Computed values

Cu [Fm-3m], adsorbed atomic P on the (100) surface, unreconstructed, with the step along [011], on the vicinal (9 -1 1) surface with terraces 11.4 Å wide, one P per 7.6 Å of step; DFT (PBEsol) (remark: the same calculation in r2SCAN+rVV10 missed its lab check); binding energy to the step (from its best terrace site to its best step site, positive if it gathers at steps) 0.11 eV; change in the step energy per length (on moving the P from the terrace to the step) -14 meV/Å; log10 of the ratio of its best step site's occupancy to its best terrace site's (dilute Boltzmann estimate at 25 °C) 1.9; log10 of the ratio of its best step site's occupancy to its best terrace site's (dilute Boltzmann estimate at 200 °C) 1.2; log10 of the ratio of its best step site's occupancy to its best terrace site's (dilute Boltzmann estimate at 400 °C) 0.8